Calculated properties

According to PET-OMAD-S (machine-learned potential), a 2D sheet of GeIBr (remark: doubtful: the cell and its end members may not have kept one structure) has a ΔE_mix vs. isostructural 2D GeI2 and 2D GeBr2 of 2.055 meV atom⁻¹.